- Ni5O8 (R-3m): r2SCAN+U nickel 3d occupation number per atom 8.1, normalized first moment of the occupied Ni 3d projected density of states about the VBM -3.43 eV, oxygen 2p occupation number per atom 4.9, normalized first moment of the occupied O 2p projected density of states about the VBM -3.55 eV
- Ni2HfSb (P63/mmc): r²SCAN calculated band gap in the presence of spin-orbit coupling 0.00 eV
- ScRh2Zn (P4/mmm): r²SCAN electronic DOS at the Fermi energy 0.33 per eV per atom
- Cs2CuCrS4 (C2/c): HSE calculated energy band gap 1.40 eV